Simulation summary

Task: estimate the r2SCAN result for PtCuAl6 in P4/mmm (at 6 GPa).
Answer: computed VBM–CBM gap 0.00 eV

Q: What does HSE06 give for trigonal ordered Si0.5Ge0.5C in P3m1?
A: The electron effective mass m* is 0.38 mₑ.

Task: estimate the r2SCAN result for tetragonal Mg2Co2Si in P4/mbm.
Answer: DOS within ~0.2 eV of EF 0.639 states/eV per atom, Hill-averaged shear modulus GH 65.70 GPa, Young's modulus (Voigt–Reuss–Hill average) 166.9 GPa, single-crystal elastic constant C11 223.9 GPa, single-crystal elastic constant C12 137.7 GPa and single-crystal elastic constant C13 49.89 GPa

Task: estimate the vdW-DF result for tetragonal Au5AgSb in P4/mmm (-1.5% biaxial strain in the (100) plane).
Answer: DOS within ~0.2 eV of EF 0.391 states/eV per atom, energy relative to the unstrained structure 1.842 meV/atom and average in-plane stress (tensile positive) -0.964 GPa

Q: What does r2SCAN give for monoclinic Ba4PbSeI2 in P2/m?
A: The cell volume per atom is 44.5 Å³ per atom.

Task: estimate the HSE06 result for orthorhombic SrPbHf2O6 in Imm2 (+0.75% biaxial strain in the (100) plane).
Answer: largest O–ligand distance in the first coordination shell 2.089 Å and out-of-plane strain ε⊥ for the (100) orientation -0.482 %

Task: estimate the MEAM (force field) result for tetragonal Mn14CrCo in P4/mmm.
Answer: cell volume per atom 12.4 Å³ per atom

Q: What does MGGAC give for alpha-quartz GeO2 in P3121 (-1% uniaxial strain along [0001])?
A: The computed VBM–CBM gap is 4.75 eV.
Experiment gives unstrained GeO2 (hexagonal, quartz type, P3121) a band gap of 6.6 eV.

Q: What does r2SCAN give for KRb5Ag2Br4 in C2/m?
A: The computed VBM–CBM gap is 2.24 eV.

Task: estimate the r2SCAN result for Al2SbBi in P-4m2.
Answer: density 5.186 g/cm3, average nearest-neighbor distance ⟨dNN⟩ 2.704 Å, unit cell dimension a 4.433 Å, lattice parameter c 6.269 Å and ⟨dNN⟩ (Al site, 4-fold coordination) 2.715 Å

Q: What does GAM give for cubic Ca8Co in Fm-3m (+1.5% uniaxial strain along [110])?
A: The cell volume per atom is 37.9 Å³ per atom.

Q: What does PBEsol give for cubic LuMn6Se8 in Fm-3m (remark: not the ground state)?
A: The density is 4.489 g/cm3, the average nearest-neighbor distance ⟨dNN⟩ is 2.511 Å, the unit cell dimension a is 11.89 Å and the ⟨dNN⟩ (Mn site, 4-fold coordination) is 2.482 Å.

Task: estimate the AM05 result for Co3Ni in P63/mmc.
Answer: DOS within ~0.2 eV of EF 0.644 states/eV per atom, spin polarization near EF -51.67 % and largest atomic spin magnetic moment 1.718 μ_B

Task: estimate the r2SCAN result for orthorhombic MnNF in Pmn21 (at 8 GPa).
Answer: largest N–ligand distance in the first coordination shell 1.815 Å and (V − V0)/V0 -4.604 %

Q: What does PBEsol give for tetragonal Nd2MnReSn2 in P-4m2 (at 1.5 GPa)?
A: The unit cell dimension a is 4.396 Å, the lattice parameter c is 7.094 Å, the density is 9.289 g/cm3, the average nearest-neighbor distance ⟨dNN⟩ is 2.836 Å, the shortest Mn–neighbor distance in the first coordination shell is 2.707 Å and the largest Mn–ligand distance in the first coordination shell is 2.707 Å.

Task: estimate the SCAN+rVV10 result for tetragonal Co2AgCu2 in I4mm.
Answer: magnetic moment 0.69 μB per atom

Q: What does HSE06 give for orthorhombic Zr3SnN in Cmcm (remark: without LO-TO splitting)?
A: The highest Γ-point phonon frequency is 519 cm-1.

Task: estimate the HSE06 result for NaInAs in C2/m (-1% biaxial strain in the (001) plane) (remark: doubtful).
Answer: computed minimum direct band gap 0.833 eV

Q: What does SCAN give for Nb3MoC2N2 in P3m1?
A: The computed VBM–CBM gap is 0.00 eV.

Q: What does PET-MAD-S 1.6 (machine-learned potential) give for SrAuGe2 in Cmcm (remark: without LO-TO splitting)?
A: The highest Γ-point phonon frequency is 230 cm-1.

Task: estimate the PBEsol result for rhombohedral InAlS3 in R3c (+1% biaxial strain in the (0001) plane).
Answer: computed minimum direct band gap 1.647 eV

Q: What does RS-DDH give for cubic RbBaP in F-43m?
A: The strong-absorption onset (α = 10 μm⁻¹) is 2.732 eV, the optical reflectance for 589 nm light is 21.98 %, the index of refraction at 589 nm is 2.765, the k at 589 nm is 0.023, the index of refraction at 193 nm is 0.919 and the k at 193 nm is 1.262.

Q: What does r2SCAN give for hexagonal W3GaC2 in P63/mmc (at 16 GPa)?
A: The (V − V0)/V0 is -5.211 %.

Task: estimate the r2SCAN+D3(BJ) result for IrSeBr in Pmmn.
Answer: E_f -0.43 eV/atom

Q: What does HSE06 give for Ir7In in Fm-3m (remark: doubtful)?
A: The DOS within ~0.2 eV of EF is 0.720 states/eV per atom.

Task: estimate the SCAN+rVV10 result for Cd5Cu in Cmmm (remark: doubtful: it includes the strain energy of another functional's geometry).
Answer: ΔE relative to P4/mmm 25.63 meV/atom

Task: estimate the r2SCAN result for monoclinic AgBi2S3F in P21/m.
Answer: strong-absorption onset (α = 10 μm⁻¹) 2.150 eV, optical reflectance for 589 nm light 39.54 %, index of refraction at 589 nm 4.357, k at 589 nm 0.360, index of refraction at 193 nm 1.330 and k at 193 nm 2.065

Task: estimate the PBEsol result for CoPt2Ni5 in Cmmm.
Answer: E_f -0.06 eV/atom

Task: estimate the rSCAN result for tetragonal MnPd in P4/mmm (-0.75% uniaxial strain along [001]).
Answer: magnetic moment 0.00 μB per atom

Task: estimate the LDA (VWN) result for Ru2NiCuAl2 in P4mm.
Answer: DOS within ~0.4 eV of EF 0.855 states/eV per atom

Q: What does LDA give for trigonal Ga6P2AsSb3 in P3m1 (-1% biaxial strain in the (0001) plane)?
A: The cell volume per atom is 23.8 Å³ per atom.

Q: What does r2SCAN give for monoclinic Ta5W2 in C2/m (-1.5% biaxial strain in the (001) plane, other dimensions held)?
A: The DOS within ~0.2 eV of EF is 0.851 states/eV per atom, the energy relative to the unstrained structure is 13.15 meV/atom and the average in-plane stress (tensile positive) is -8.361 GPa.